DFT results

According to r²SCAN, Pb solute atom in the Σ7 (321)/[-111] symmetric tilt GB in face-centred cubic Al (one segregated atom for every 1.19 nm² of boundary) (remark: only its sign was checked against measurements) has a Rice-Wang change in the work of separation per solute atom (negative if embrittling) (solute at its most stable site on either fracture surface) of -1.25 eV and a change in the work of separation per area (solute at its most stable site on either fracture surface) of -0.17 J/m².
According to RPBE, Si segregant at the Ta-terminated Mo(110)/WC-type TaN(0001) coincidence interface (solute coverage 1 atom per 1.05 nm², 15:14 coincidence cell, 0.4° rotation, TaN strained 1.4% and -0.7%) (remark: the same calculation in r2SCAN missed its lab check; an idealized interface, with no sites tried inside the TaN) has a Rice-Wang change in the work of separation per solute atom (negative if embrittling) (solute on the TaN fracture surface) of 0.01 eV.
At the GGA-PBEsol level, Zn solute at the Σ3 (111)[1-10] STGB in fcc Cu (one segregated atom for every 0.66 nm² of boundary) (remark: only its sign in r2SCAN was checked against measurements) shows a Rice-Wang change in the work of separation per solute atom (negative if embrittling) (solute at its most stable site on either fracture surface) of -0.25 eV.
According to GGA-PBEsol, C at the coincidence boundary between Ru (0001) and WC-prototype TaN (0001) terminated by N (solute coverage 1 atom per 1.01 nm², 16:13 coincidence cell, 13.9° rotation, TaN strained 2.2% and 2.2%) (remark: the same calculation in r2SCAN missed its lab check; an idealized interface, with no sites tried inside the TaN; the fracture surfaces are metastable) has a Rice-Wang change in the work of separation per solute atom (negative if embrittling) (solute on the TaN fracture surface) of 0.16 eV.